tetragonal Ni3Pt5 (space group P4/mmm, no. 123) / DFT-LDA (remark: doubtful: it includes the strain energy of another functional's geometry) / formation energy -0.1 eV per atom
tetragonal Rh2BaGeP (space group I4mm, no. 107) / vdW-DF3-opt1 (remark: doubtful: it includes the strain energy of another functional's geometry) / formation energy -0.9 eV per atom
hexagonal InZr4C2S (space group P-6m2, no. 187) / hybrid DFT (HSE06) (remark: doubtful: it includes the strain energy of another functional's geometry) / formation energy -1.2 eV per atom
monoclinic Ag2Ba4N (space group P21/m, no. 11) / PET-OMAD-S (machine-learned potential) / formation energy -0.2 eV per atom